First-principles data

formula	symmetry	theory	elastic stiffness c44 [GPa]	ħω_p (directional average) [eV]	in-plane Drude plasma frequency [eV]	free-carrier plasma energy in the c direction [eV]	orientation-averaged ρλ product [10⁻¹⁶ Ω m²]	ρλ figure of merit for basal-plane transport [10⁻¹⁶ Ω m²]
hexagonal ScPdSi	#194	GGA-PBEsol	60.32	5.231	4.018	7.057	11.47	19.40